Simulation summary

We ran ωB97M-V//ωB97X-D3(BJ) on gaseous CoOBr2 (name: dibromooxocobalt) (remark: the doublet is spin-contaminated, so the true gap may differ much) and found that its ΔEel(quartet → doublet) is 0.42 eV.
We ran r2SCAN-D4//ωB97X-D3(BJ) on gaseous Mo(CO)(N2)⁻ (quartet, anion of: carbonyl(dinitrogen)molybdenum) (remark: the doublet is spin-contaminated, so the true gap may differ much; a ground state's spin is unsure) and found that its ΔEel(quartet → doublet) is 0.58 eV.
We ran PBE0-D3(BJ)//ωB97X-D3(BJ) on gaseous TiCl(NH3) (name: amminechlorotitanium) (remark: a ground state's spin is unsure) and found that its ΔEel(quartet → doublet) is 0.33 eV.
When gaseous Fe(NO) (name: nitrosyliron) is calculated with PBE0-D3(BJ)//ωB97X-D3(BJ) (remark: the doublet is spin-contaminated, so the true gap may differ much; a ground state's spin is unsure), the ΔEel(quartet → doublet) is 0.17 eV.
When gaseous RuOBr (name: bromooxoruthenium) is calculated with B2GP-PLYP-D3(BJ)//ωB97X-D3(BJ) (remark: a ground state's spin is unsure), the ΔEel(quartet → doublet) is 0.06 eV.
When gaseous CoCl2(PH3) (name: dichloro(phosphine)cobalt) is calculated with ωB97M-V//ωB97X-D3(BJ) (remark: the doublet is spin-contaminated, so the true gap may differ much), the ΔEel(quartet → doublet) is 0.61 eV.
We ran B2GP-PLYP-D3(BJ)//ωB97X-D3(BJ) on gaseous Mo(O)Et (name: ethyloxomolybdenum) (remark: the doublet is spin-contaminated, so the true gap may differ much) and found that its ΔEel(quartet → doublet) is 0.41 eV.
When gaseous MnO2 (name: manganese dioxide) is calculated with B2GP-PLYP-D3(BJ)//ωB97X-D3(BJ) (remark: the doublet is spin-contaminated, so the true gap may differ much; spin-contaminated), the ΔEel(quartet → doublet) is 0.16 eV.
When gaseous MnO2Cl⁻ (quartet, anion of: chlorodioxomanganese) is calculated with r2SCAN-D4//ωB97X-D3(BJ) (remark: a ground state's spin is unsure), the ΔEel(quartet → doublet) is 0.19 eV.
We ran r2SCAN-D4//ωB97X-D3(BJ) on gaseous Fe(C2H4)(CO)3⁺ (quartet, cation of: tricarbonyl(ethylene)iron) (remark: a ground state's spin is unsure) and found that its ΔEel(quartet → doublet) is -0.33 eV.
We ran r2SCAN-D4//ωB97X-D3(BJ) on gaseous Nb(NEt2)2 (name: bis(diethylamido)niobium) (remark: the doublet is spin-contaminated, so the true gap may differ much) and found that its ΔEel(quartet → doublet) is 0.45 eV.
We ran ωB97M-V//ωB97X-D3(BJ) on gaseous TiCpH⁻ (quartet, anion of: (cyclopentadienyl)hydridotitanium) (remark: the doublet is spin-contaminated, so the true gap may differ much; a ground state's spin is unsure; more diffuse functions might bind the anion more) and found that its ΔEel(quartet → doublet) is 0.12 eV.
We ran B2GP-PLYP-D3(BJ)//ωB97X-D3(BJ) on gaseous Co(NMe2)⁺ (quartet, cation of: (dimethylamido)cobalt) (remark: the doublet is spin-contaminated, so the true gap may differ much) and found that its ΔEel(quartet → doublet) is 0.29 eV.
We ran ωB97M-V//ωB97X-D3(BJ) on gaseous WO(NMe2) (name: (dimethylamido)oxotungsten) (remark: the doublet is spin-contaminated, so the true gap may differ much) and found that its ΔEel(quartet → doublet) is 0.19 eV.
When gaseous WH2F (name: fluorodihydridotungsten) is calculated with r2SCAN-D4//ωB97X-D3(BJ) (remark: the doublet is spin-contaminated, so the true gap may differ much), the ΔEel(quartet → doublet) is 0.42 eV.
When gaseous Co(O2CH)⁻ (quartet, rearranged, anion of: (formato)cobalt) is calculated with ωB97M-V//ωB97X-D3(BJ) (remark: the doublet is spin-contaminated, so the true gap may differ much), the ΔEel(quartet → doublet) is 0.52 eV.
We ran B2GP-PLYP-D3(BJ)//ωB97X-D3(BJ) on gaseous IrHF2⁺ (quartet, cation of: difluorohydridoiridium) (remark: the doublet is spin-contaminated, so the true gap may differ much) and found that its ΔEel(quartet → doublet) is 0.45 eV.
When gaseous Ru(CO)(NH3)⁺ (quartet, cation of: ammine(carbonyl)ruthenium) is calculated with r2SCAN-D4//ωB97X-D3(BJ) (remark: a ground state's spin is unsure), the ΔEel(quartet → doublet) is 0.15 eV.
When gaseous CoBr(CO)2⁺ (quartet, cation of: bromodicarbonylcobalt) is calculated with r2SCAN-D4//ωB97X-D3(BJ), the ΔEel(quartet → doublet) is 0.02 eV.
When gaseous MoCpMe⁺ (quartet, cation of: (cyclopentadienyl)(methyl)molybdenum) is calculated with ωB97M-V//ωB97X-D3(BJ), the ΔEel(quartet → doublet) is 0.28 eV.
We ran r2SCAN-D4//ωB97X-D3(BJ) on gaseous RhCp⁻ (quartet, anion of: (cyclopentadienyl)rhodium) (remark: the doublet is spin-contaminated, so the true gap may differ much) and found that its ΔEel(quartet → doublet) is 0.43 eV.
When gaseous MoCp2(OMe)2⁻ (quartet, rearranged, anion of: bis(cyclopentadienyl)dimethoxomolybdenum) is calculated with B2GP-PLYP-D3(BJ)//ωB97X-D3(BJ) (remark: a ground state's spin is unsure), the ΔEel(quartet → doublet) is -0.04 eV.
When gaseous NiO(OH) (name: hydroxooxonickel) is calculated with PBE0-D3(BJ)//ωB97X-D3(BJ) (remark: the doublet is spin-contaminated, so the true gap may differ much), the ΔEel(quartet → doublet) is 0.27 eV.
When gaseous MoCl3(NEtMe)⁻ (quartet, anion of: trichloro(ethylmethylamido)molybdenum) is calculated with PBE0-D3(BJ)//ωB97X-D3(BJ), the ΔEel(quartet → doublet) is 0.52 eV.
We ran r2SCAN-D4//ωB97X-D3(BJ) on gaseous NiOI (name: iodooxonickel) (remark: the doublet is spin-contaminated, so the true gap may differ much) and found that its ΔEel(quartet → doublet) is 0.43 eV.
We ran B2GP-PLYP-D3(BJ)//ωB97X-D3(BJ) on gaseous WCp(NO)⁻ (quartet, anion of: (cyclopentadienyl)(nitrosyl)tungsten) (remark: spin-contaminated) and found that its ΔEel(quartet → doublet) is 0.08 eV.
When gaseous WClBr2 (name: dibromochlorotungsten) is calculated with ωB97M-V//ωB97X-D3(BJ) (remark: the doublet is spin-contaminated, so the true gap may differ much), the ΔEel(quartet → doublet) is 0.50 eV.
We ran B2GP-PLYP-D3(BJ)//ωB97X-D3(BJ) on gaseous NbH2 (name: niobium dihydride) (remark: the doublet is spin-contaminated, so the true gap may differ much) and found that its ΔEel(quartet → doublet) is 0.47 eV.
We ran PBE0-D3(BJ)//ωB97X-D3(BJ) on gaseous VOCl⁻ (quartet, anion of: chlorooxovanadium) (remark: the doublet is spin-contaminated, so the true gap may differ much) and found that its ΔEel(quartet → doublet) is 0.58 eV.
We ran ωB97M-V//ωB97X-D3(BJ) on gaseous Ni(OH)(Me-amd)⁺ (quartet, cation of: (N,N'-dimethylacetamidinato)(hydroxo)nickel) (remark: the doublet is spin-contaminated, so the true gap may differ much; a ground state's spin is unsure) and found that its ΔEel(quartet → doublet) is 0.06 eV.
When gaseous RhCp(OH2)⁻ (quartet, in loosely held pieces, anion of: aqua(cyclopentadienyl)rhodium) is calculated with r2SCAN-D4//ωB97X-D3(BJ), the ΔEel(quartet → doublet) is 0.11 eV.
When gaseous Ru(OAc) (name: (acetato)ruthenium) is calculated with B2GP-PLYP-D3(BJ)//ωB97X-D3(BJ), the ΔEel(quartet → doublet) is 0.49 eV.